DFT results

Calculations on F20 Li2 Mo3 (P-3) with r²SCAN+U+rVV10 yield a volumetric mass density of 3.47 g/cc and a decomposition energy (negative if stable) of 36 meV atom⁻¹. With r2SCAN meta-GGA, we obtain for Po1 Ru1 Zr1 (F-43m) a volumetric mass density of 10.06 g/cc, a decomposition energy (negative if stable) of 103 meV atom⁻¹ and a cohesive energy per atom of 5.24 eV per atom. With r2SCAN meta-GGA, we obtain for La3 N2 Sb1 (Cmcm) a volumetric mass density of 6.16 g/cc, a decomposition energy (negative if stable) of 62 meV atom⁻¹, a cohesive energy per atom of 5.49 eV per atom and a Fermi-level density of states of 0.01 per eV per atom. Calculations on Bi1 Cu2 S4 Sb1 (P21/c) with r²SCAN+rVV10 yield a volumetric mass density of 5.77 g/cc, a decomposition energy (negative if stable) of 14 meV atom⁻¹ and a cohesive energy per atom of 3.59 eV per atom. Calculations on PbFe7(SO4)8(OH)7·H2O (P1) with r²SCAN+U+rVV10 yield a volumetric mass density of 3.62 g/cc. With r²SCAN+rVV10, we obtain for La3SbTe3 (P213) a volumetric mass density of 6.79 g/cc and a cohesive energy per atom of 5.09 eV per atom. With r²SCAN+U, we obtain for ZnMnTeO6 (P-31c) a volumetric mass density of 5.92 g/cc and a decomposition energy (negative if stable) of -12 meV atom⁻¹. Calculations on alpha-Ge3N4 with r2SCAN meta-GGA yield a volumetric mass density of 5.20 g/cc, a decomposition energy (negative if stable) of -130 meV atom⁻¹ and a cohesive energy per atom of 4.53 eV per atom. Experimentally, Ge3N4 (P31c) has a density of 5.25 g/cm³ (α). With r2SCAN meta-GGA, we obtain for hcp Gd a volumetric mass density of 7.68 g/cc, a decomposition energy (negative if stable) of 0 meV atom⁻¹ and a Fermi-level density of states of 0.56 per eV per atom. In experiments on it, the density is 7.901 g/cm³ (hcp). With r2SCAN meta-GGA, we obtain for Ti3Re4Si (Im-3m) a volumetric mass density of 13.19 g/cc, a decomposition energy (negative if stable) of 170 meV atom⁻¹, a cohesive energy per atom of 6.52 eV per atom and a Fermi-level density of states of 0.80 per eV per atom. With r2SCAN meta-GGA, we obtain for Ni6 Sb1 Sn1 (P4/mmm) a volumetric mass density of 9.76 g/cc, a decomposition energy (negative if stable) of 64 meV atom⁻¹, a cohesive energy per atom of 4.26 eV per atom and a Fermi-level density of states of 0.66 per eV per atom. With r2SCAN meta-GGA, we obtain for Hf1 Mo1 O4 (I41md) a volumetric mass density of 7.81 g/cc, a decomposition energy (negative if stable) of 108 meV atom⁻¹, a cohesive energy per atom of 6.75 eV per atom and a Fermi-level density of states of 0.19 per eV per atom. Calculations on Ba2 Ca1 Cr1 O6 (P21/m) with r²SCAN+U yield a volumetric mass density of 4.55 g/cc and a decomposition energy (negative if stable) of 75 meV atom⁻¹. Calculations on InRh3Te2S3 (P212121) with r²SCAN+rVV10 yield a volumetric mass density of 7.70 g/cc, a decomposition energy (negative if stable) of 53 meV atom⁻¹ and a cohesive energy per atom of 4.37 eV per atom. Calculations on cubic K2Sn2O3 with r2SCAN meta-GGA yield a volumetric mass density of 4.13 g/cc, a decomposition energy (negative if stable) of -54 meV atom⁻¹ and a cohesive energy per atom of 3.96 eV per atom. In experiments on K2Sn2O3 (rhombohedral, R-3m), the density is 3.98 g/cm³. Calculations on O31 V13 (P-6) with r²SCAN+D4 yield a volumetric mass density of 3.13 g/cc, a decomposition energy (negative if stable) of 61 meV atom⁻¹ and a Fermi-level density of states of 0.20 per eV per atom. Calculations on Na1 O3 V1 (Cmcm) with r²SCAN+U+rVV10 yield a volumetric mass density of 2.81 g/cc and a decomposition energy (negative if stable) of 15 meV atom⁻¹. Measurements on Na1 O3 V1 (β, metamunirite, Pnma) find a density of 2.92 g/cm³ (calculated from unit cell, X-ray). With r²SCAN+rVV10, we obtain for Cs1 Hf6 Te2 (Cmce) a volumetric mass density of 10.56 g/cc, a cohesive energy per atom of 5.55 eV per atom and a Fermi-level density of states of 0.852 per eV per atom. With r²SCAN+U, we obtain for Mg4 O14 W3 (P-1) a volumetric mass density of 6.17 g/cc, a decomposition energy (negative if stable) of 53 meV atom⁻¹ and a Fermi-level density of states of 0.09 per eV per atom. Calculations on Ge2 In1 La2 (P4/mbm) with r2SCAN meta-GGA yield a volumetric mass density of 6.73 g/cc, a decomposition energy (negative if stable) of -41 meV atom⁻¹, a cohesive energy per atom of 4.47 eV per atom and a Fermi-level density of states of 0.47 per eV per atom. With r²SCAN+rVV10, we obtain for Ba1 Cu2 S4 Ti1 (P2221) a volumetric mass density of 3.90 g/cc, a decomposition energy (negative if stable) of 15 meV atom⁻¹ and a cohesive energy per atom of 4.82 eV per atom. With r²SCAN+rVV10, we obtain for Bi1 K1 Pb2 Se4 (C2/m) a volumetric mass density of 6.85 g/cc, a decomposition energy (negative if stable) of 11 meV atom⁻¹ and a cohesive energy per atom of 3.35 eV per atom. Calculations on BaMgSn (P4/nmm) with GGA-PBEsol yield a volumetric mass density of 4.85 g/cc and a Fermi-level density of states of 0.12 per eV per atom. Calculations on S1 Sc2 Ta2 Ti1 (P4/nmm) with GGA-PBEsol yield a volumetric mass density of 7.94 g/cc, a decomposition energy (negative if stable) of 112 meV atom⁻¹ and a Fermi-level density of states of 0.93 per eV per atom. With r²SCAN+rVV10, we obtain for Hg1 Se4 Sn4 (C2/m) a volumetric mass density of 6.37 g/cc and a cohesive energy per atom of 3.20 eV per atom. With r2SCAN meta-GGA, we obtain for full-Heusler Ru2TiSi a volumetric mass density of 8.72 g/cc, a decomposition energy (negative if stable) of -141 meV atom⁻¹ and a cohesive energy per atom of 6.45 eV per atom. With optB86b-vdW, we obtain for Bi1 N1 O4 (P21/c) a volumetric mass density of 5.81 g/cc and a decomposition energy (negative if stable) of 17 meV atom⁻¹. Experiment gives Bi1 N1 O4 (phase not stated) a density of 4.93 g/cm³ (298 K). Calculations on Ge2 Os5 Ti3 (R-3m) with r2SCAN meta-GGA yield a volumetric mass density of 14.51 g/cc, a decomposition energy (negative if stable) of 1 meV atom⁻¹ and a cohesive energy per atom of 6.76 eV per atom. Calculations on Ag1 O6 U1 V1 (P21/c) with r²SCAN+rVV10 yield a volumetric mass density of 6.61 g/cc, a decomposition energy (negative if stable) of -5 meV atom⁻¹ and a cohesive energy per atom of 5.96 eV per atom. Calculations on N3 Nb4 O5 (Cm) with r2SCAN meta-GGA yield a volumetric mass density of 5.08 g/cc, a decomposition energy (negative if stable) of 64 meV atom⁻¹, a cohesive energy per atom of 6.66 eV per atom and a Fermi-level density of states of 0.07 per eV per atom. With r2SCAN meta-GGA, we obtain for Be1 S2 Zn1 (Cm) a volumetric mass density of 3.41 g/cc and a cohesive energy per atom of 3.87 eV per atom. With r2SCAN meta-GGA, we obtain for Bi1 Mg5 Pd5 Rh1 (P4/nmm) a volumetric mass density of 8.14 g/cc, a decomposition energy (negative if stable) of 57 meV atom⁻¹, a cohesive energy per atom of 3.64 eV per atom and a Fermi-level density of states of 0.36 per eV per atom.